| Crystal | Symmetry | Method | Enthalpy of formation [eV per atom] |
|---|---|---|---|
| orthorhombic Pa2CrSi2 | Pbam | r2SCAN meta-GGA | -0.39 |
| tetragonal VNiC | P4/nmm | r2SCAN meta-GGA | -0.31 |
| monoclinic V2OS3 | C2/m | r2SCAN+rVV10 | -1.36 |
| orthorhombic YW4B | Pmmn | r2SCAN meta-GGA | -0.12 |
| monoclinic AuGaZrO4 | C2/c | r2SCAN+rVV10 | -2.32 |
| rhombohedral Zn11Fe2O14 | R3m | r2SCAN+U | -1.68 |
| orthorhombic Ti2Zn3Si | Pmc2_1 | r2SCAN meta-GGA | -0.37 |
| triclinic Te3S5 | P-1 | r2SCAN+rVV10 | 0.07 |
| trigonal Bi4As2Se3 | P-3m1 | r2SCAN+D4 | -0.23 |
| monoclinic CsGaTe2 | C2/c | r2SCANh | -0.92 |
| monoclinic ordered ZnTe0.6Se0.4 | P2_1 | r2SCAN+rVV10 | -0.63 |
| orthorhombic HfTaN3 | Cmcm | B3LYP | -1.38 |
| hexagonal Ba5Pa3Te12 | P-62m | r2SCAN+rVV10 | -1.57 |
| InVO4 | I41/a | r2SCAN meta-GGA | -2.24 |
| monoclinic Na2AgNiF6 | P2_1/c | r2SCAN meta-GGA | -2.27 |
| GeNbO3F | P21/c | HSE06 hybrid DFT | -2.31 |
| tetragonal Sn2GeAs4 | I-4 | r2SCAN+rVV10 | -0.04 |
| BaIn2AlSn | I4mm | r2SCAN meta-GGA | -0.42 |
| BiIrSbO7 | P-1 | r2SCAN+rVV10 | -1.14 |
| monoclinic HfTi3O5 | Pm | r2SCAN+U | -2.91 |
| orthorhombic CrTiF7 | C222_1 | r2SCAN+U+rVV10 | -3.30 |
| orthorhombic RbKAuBi | Pbcm | r2SCAN+rVV10 | -0.49 |
| tetragonal FeCoAl2 | P4/mmm | r2SCAN meta-GGA | -0.38 |
| V2CrH6 | Immm | r2SCAN meta-GGA | -0.21 |
| SnGeC | Cmmm | r2SCAN meta-GGA | 0.10 |
| triclinic BaCu4N2 | P-1 | r2SCAN meta-GGA | -0.25 |
| monoclinic CoRhZrTe6 | P2_1/m | r2SCAN+rVV10 | -0.54 |
| triclinic In2SiO3 | P1 | r2SCAN meta-GGA | -1.99 |
| tetragonal Ca2SnS4 | I-4 | r2SCAN+rVV10 | -1.37 |
| VO2F | C2 | r2SCAN meta-GGA | -2.62 |
| triclinic AuSbO2 | P-1 | r2SCAN+rVV10 | -1.11 |
| Ruddlesden–Popper Sr3Fe2O5F2 | - | r2SCAN meta-GGA | -2.83 |